How well do first-principles methods describe Mn2AgO4 (Fd-3m)?

### Lattice constant a
| source | value | notes |
|---|---|---|
| PBE+U | 8.8 Å | calculated |
| experiment | 8.65 Å | - |